DFT results

detailed balance with unit sticking on optB88-vdW//rev-vdW-DF2 gives adsorbed CH$_{3}$CH$_{2}$CHCH$_{2}$ on Mo(110) (remark: the same calculation in rev-vdW-DF2 missed its lab check on binding energies) a base-10 logarithm of the desorption rate constant in s⁻¹ at 200 °C of -1.1, a base-10 logarithm of the desorption rate constant in s⁻¹ at 300 °C of 2.3 and a base-10 logarithm of the desorption rate constant in s⁻¹ at 400 °C of 4.6.